According to r²SCAN, an O atom (bonded to 1 In, 1 Ga and 2 Zn; to 1 In, 1 Ga and 1 Zn without the defect; 3.11 Å from the defect) at an O vacancy holding two H (charge 0; as two H on metals; the missing O was bonded to 1 In, 1 Ga and 1 Zn; nearest metals Zn at 2.1 Å, In at 2.1 Å, Zn at 2.7 Å, Ga at 3.0 Å and Ga at 3.1 Å) in amorphous InGaZnO₄ cooled from the melt at 3 K/ps (remark: not checked against measurements; a learned potential made the glass; with the core hole its sign may differ) has an initial-state oxygen 1s core-electron binding energy minus its mean value in the film without defects of 0.11 eV and an initial-state chemical shift of the O 1s XPS binding energy from the same atom's defect-free value of -0.16 eV.